Calculated properties

compound & space group & theory & result \\
\hline
BeZn$_3$S$_4$ (beryllium zinc sulfide) & P$\bar{4}$3m & DFT-PBE & theoretical density 3.716 g/cm^3; mean NN distance 2.225 Å; a-axis length 5.301 Å; Be–neighbour distance averaged over the 4 closest atoms 2.151 Å; Zn–neighbour distance averaged over the 4 closest atoms 2.348 Å \\
ZrV$_2$C$_3$ (zirconium vanadium carbide) & Immm & DFT-PBEsol & theoretical density 6.292 g/cm^3; mean NN distance 2.105 Å; a-axis length 3.045 Å; lattice constant b 4.362 Å; lattice parameter c 9.105 Å; Zr–neighbour distance averaged over the 6 closest atoms 2.220 Å \\
Rb$_2$NaAgTi$_2$O$_6$ & C2 & DFT-PBEsol & theoretical density 4.554 g/cm^3; mean NN distance 2.081 Å; a-axis length 5.903 Å; lattice constant b 11.06 Å; lattice parameter c 5.533 Å; lattice parameter β (conventional cell) 95.05 degrees \\
Al5Ga3Te3Se3S2 & Pm & r2SCAN+D3(BJ) & theoretical density 4.074 g/cm^3; mean NN distance 2.451 Å; a-axis length 6.620 Å; lattice constant b 3.827 Å; lattice parameter c 16.54 Å; lattice parameter β (conventional cell) 90.93 degrees \\
HfZrN2 & P4/mmm & DFT-r2SCAN & theoretical density 10.50 g/cm^3; mean NN distance 2.275 Å; Hf–neighbour distance averaged over the 6 closest atoms 2.275 Å; Zr–neighbour distance averaged over the 6 closest atoms 2.275 Å \\
intermetallic La$_7$Sc & P$\bar{6}$m2 & DFT-r2SCAN & theoretical density 5.881 g/cm^3; mean NN distance 3.650 Å; a-axis length 7.472 Å; lattice parameter c 5.941 Å; Sc–neighbour distance averaged over the 12 closest atoms 3.692 Å; La–neighbour distance averaged over the 12 closest atoms 3.705 Å \\
ordered Ta$_{0.5}$Nb$_{1.5}$PN & Pm & DFT-r2SCAN & theoretical density 8.431 g/cm^3; mean NN distance 2.199 Å; a-axis length 5.243 Å; lattice constant b 3.171 Å; lattice parameter c 6.512 Å; lattice parameter β (conventional cell) 90.01 degrees \\
ordered Sn$_{0.5}$Ge$_{0.5}$S$_{1.75}$Se$_{0.25}$ & P3m1 & PBE+D3(BJ) & theoretical density 4.477 g/cm^3; mean NN distance 2.517 Å; a-axis length 3.560 Å; lattice parameter c 23.18 Å; Sn–neighbour distance averaged over the 6 closest atoms 2.580 Å; Ge–neighbour distance averaged over the 6 closest atoms 2.463 Å \\
SnHf2SiO8 & P-1 & DFT-PBE & theoretical density 7.681 g/cm^3; mean NN distance 1.921 Å; a-axis length 4.734 Å; lattice constant b 5.565 Å; lattice parameter c 5.590 Å; Si–neighbour distance averaged over the 6 closest atoms 1.846 Å \\
Ba₂Sr₂MoRuO₈ & Amm2, #38 & DFT-PBE & theoretical density 6.186 g/cm^3; mean NN distance 2.175 Å; a-axis length 5.594 Å; lattice constant b 5.598 Å; lattice parameter c 13.28 Å; Ru–neighbour distance averaged over the 6 closest atoms 2.072 Å \\
intermetallic Mo$_6$AlPt & Pm$\bar{3}$ & DFT-PBEsol & theoretical density 10.97 g/cm^3; mean NN distance 2.514 Å; a-axis length 4.943 Å; Al–neighbour distance averaged over the 12 closest atoms 2.754 Å; Pt–neighbour distance averaged over the 12 closest atoms 2.772 Å \\
CdHfO$_3$ (cadmium hafnium oxide) & R32 & DFT-PBE & theoretical density 8.324 g/cm^3; mean NN distance 2.123 Å; a-axis length 5.628 Å; Hf–neighbour distance averaged over the 6 closest atoms 2.109 Å \\